θ-alumina, vacancy–H defect pair (Va$_\text{O}$–H$_\text{i}$), charge 0, spin 1/2, on the O site with 3 Al at a mean 1.79 Å, about Cs symmetry, nucleus: Al with 3 O at 1.76 to 1.80 Å and 1 H at 1.93 Å, with the most spin, mean of 2 alike by hybrid DFT (HSE06) (remark: this charge is never the stable one) → aluminum-27 nuclear quadrupole coupling eQV_zz/h 14.1 MHz, asymmetry parameter η 0.09, net spin within the atom's Voronoi cell 0.241 electrons, local s-channel spin population (PAW-sphere projection) 0.046 electrons, atomic p spin population ρ$_p$ (PAW sphere) 0.057 electrons, d-orbital spin population in the atom's PAW sphere 0.019 electrons
wurtzite AlN (P63mc), Hf on Al's site next to Sc on Al's site, charge 0, spin 1/2, about C1 symmetry, nucleus: Al with 4 N at 1.86 to 1.92 Å, 3.05 Å from the atom with the most spin by PBEsol on HSE06 geometries → aluminum-27 nuclear quadrupole coupling eQV_zz/h 3.29 MHz, net spin within the atom's Voronoi cell 0.083 electrons